Calculated properties

1. (11-20)-oriented rhombohedral RbScS2 surface (space group R-3m), 7.6 Å slab: TASK valence band maximum below the vacuum level 4.57 eV
2. (100)-oriented tetragonal RaAgPoF surface (space group P4/nmm), 9.4 Å slab: DFT (r2SCAN) valence band maximum below the vacuum level 3.65 eV
3. (100)-oriented tetragonal Y2VAsO8 surface (space group I-4m2), 3.5 Å slab: hybrid DFT (HSE06) valence band maximum below the vacuum level 8.23 eV
4. SnPt3S8, neutral vacant S site (site 2 of 4) in a sheet, 36-atom supercell: hybrid DFT (HSE06) (remark: doubtful) valence band maximum below the vacuum level 6.29 eV
5. (100)-oriented monoclinic ordered RbCl0.8I0.2 surface (space group C2/m), 13.6 Å slab: LAK valence band maximum below the vacuum level 4.62 eV
6. (010)-oriented monoclinic Mg2Cd2HgS5 surface (space group Cm), 8.2 Å slab: DFT (r2SCAN) valence band maximum below the vacuum level 6.42 eV
7. (010)-oriented monoclinic Sr2Ag2ZrS5 surface (space group C2/m), 3.9 Å slab: DFT (r2SCAN) valence band maximum below the vacuum level 6.12 eV
8. Cd5SSeTe3 (space group Cm), (010) surface, 6.7 Å film: hybrid DFT (HSE06) valence band maximum below the vacuum level 5.96 eV
9. Rb2PdBr4Cl2 (space group I4/mmm), (101) surface, 17.6 Å film: hybrid DFT (HSE06) valence band maximum below the vacuum level 6.88 eV
10. monoclinic InSbSTe2 (space group Pm), sheet, 2-layer slab: r²SCAN+D3(BJ)-ATM+SOC (remark: doubtful) valence band maximum below the vacuum level 5.47 eV
11. (001)-oriented triclinic RbCdGeAs2 surface (space group P-1), 12.2 Å slab: DFT (LDA) valence band maximum below the vacuum level 4.23 eV
12. monoclinic Ga6Te4SeS (space group Cm), sheet, 2-layer slab: r²SCAN+D3(BJ) (remark: doubtful) valence band maximum below the vacuum level 5.50 eV
13. O3-CoO2, sheet, 2-layer slab: HSE06+D3(BJ) valence band maximum below the vacuum level 9.46 eV
14. Na4TlI5 (space group Immm), (001) surface, 11.5 Å film: WC valence band maximum below the vacuum level 4.86 eV
15. (111)-oriented cubic Ba2MgH6 surface (space group Fm-3m), 4.6 Å slab: TASK valence band maximum below the vacuum level 4.07 eV
16. (110)-oriented tetragonal Pb4SSe2Te surface (space group P4/mmm), 12.3 Å slab: hybrid DFT (HSE06) valence band maximum below the vacuum level 4.53 eV